First-principles data

r2SCAN gives RuO2 (P42/mnm) (rutile-type structure, in shear on (010) along [001], other stresses relaxed) (remark: run without spin, though a magnetic state lies lower at the highest stress; past the first instability in r2SCAN) a Ru-O bond length (most elongated bond of this type) under a shear strain of 26.2% of 2.083 Å and a Ru-O bond length (most elongated bond of this type) under a shear strain of 27.1% of 2.090 Å.